According to r2SCAN+rVV10, the reaction O-H* + butanal → O-(butanal·H)* on SiOCH, modeled as methylated amorphous SiO2 with 2.8 Si-CH3 and 1.4 OH per nm² (1.45 nm² cell) (remark: one patch of a glass that a learned potential made; the slab may have a lower form) has a length of the new H-O bond in the product of 0.96 Å and a length of the new C-O bond in the product of 1.43 Å.
According to r2SCAN+rVV10, the reaction BuNH2 → C4H10N* + H* (by N-H scission; BuNH2 = butylamine) on amorphous HfO2 with 6.7 OH per nm² (1.19 nm² cell) (remark: one patch of a glass that a learned potential made) has a length of the new H-O bond in the product of 0.97 Å and a length of the new N-Hf bond in the product of 2.06 Å.
At the r2SCAN+rVV10 level, the reaction PhPO3H2 → PC6H6O3* + H* (PhPO3H2 = phenylphosphonic acid) on amorphous Al2O3 film surface with an areal OH density of 7.2/nm² (1.11 nm² cell) (remark: one patch of a glass that a learned potential made; the slab has a lower form) shows a length of the new H-O bond in the product of 1.03 Å.